compound; space group; system; method; remark; result
alpha-quartz O2Si; -; substitutional carbon impurity at the silicon site complexed with hydrogen in an interstitial position (C_Si–H_i), charge 0, spin 1/2, about C1 symmetry, nucleus: Si with 4 O at 1.60 to 1.61 Å, 2.93 Å from the atom with the most spin; HSE; this charge is never the stable one; "site spin magnetisation (Voronoi-cell integration) 0.014 electrons; net s-electron spin within the atom's projector augmented-wave sphere 0.002 electrons; PAW-sphere p spin population of the atom 0.004 electrons; d-orbital spin population in the atom's PAW sphere 0.005 electrons"
zinc-blende GaP; -; native phosphorus interstitial (P_i), charge 0, spin 1/2, about Cs symmetry, nucleus: Ga with 4 P at 2.36 to 2.37 Å, 5.42 Å from the atom with the most spin, mean of 2 alike; PBEsol on HSE06 geometries; -; site spin magnetisation (Voronoi-cell integration) 0.011 electrons
diamond-cubic Ge; Fd-3m; N on Ge's site, at the measured lattice, charge 0, spin 1/2, about C3v symmetry, nucleus: Ge with 4 Ge at 2.45 to 2.46 Å, 8.26 Å from the atom with the most spin, mean of 6 alike; r2SCAN on HSE06 geometries; "probably depends on the cell's size; sensitive to the k-mesh"; site spin magnetisation (Voronoi-cell integration) 0.006 electrons
4H-SiC; P63mc; O on C's site next to O on C's site, 4H polytype, charge -1, spin 1/2, on the hexagonal site of C and the hexagonal site of C, about C1 symmetry, nucleus: C with 4 Si at 1.86 to 1.94 Å, 4.68 Å from the atom with the most spin; r2SCAN on HSE06 geometries; -; site spin magnetisation (Voronoi-cell integration) 0.025 electrons
diamond cubic Si; Fd-3m; interstitial Ca, charge +1, spin 1/2, about C3v symmetry, nucleus: Si with 4 Si at 2.36 Å, 7.07 Å from the atom with the most spin, mean of 3 alike; DD-PBE0 on HSE06 geometries; probably depends on the cell's size; site spin magnetisation (Voronoi-cell integration) 0.002 electrons
zinc-blende AsGa; F-43m; substitutional nitrogen impurity at the arsenic site complexed with an arsenic vacancy (NAs–VAs), charge 0, spin 1/2, about C1 symmetry, nucleus: Ga with 3 As at 2.49 to 2.60 Å and 1 Ga at 2.90 Å, 4.12 Å from the atom with the most spin; PBEsol on HSE06 geometries; this charge is never the stable one; site spin magnetisation (Voronoi-cell integration) 0.034 electrons
zinc-blende GeSi; F-43m; substitutional phosphorus impurity at the germanium site complexed with a silicon vacancy (PGe–VSi), an ordered alloy, charge -1, spin 1, about C3v symmetry, nucleus: Ge with 4 Si at 2.40 to 2.42 Å, 4.12 Å from the atom with the most spin, mean of 6 alike; r2SCAN on HSE06 geometries; the ground state is unsure; site spin magnetisation (Voronoi-cell integration) 0.031 electrons
hafnon (HfO4Si); -; hafnium vacancy (VHf), charge +1, spin 1/2, about C1 symmetry, nucleus: Hf with 8 O at 2.11 to 2.29 Å, 4.22 Å from the atom with the most spin; r2SCAN on HSE06 geometries; the state is in doubt; site spin magnetisation (Voronoi-cell integration) 0.000 electrons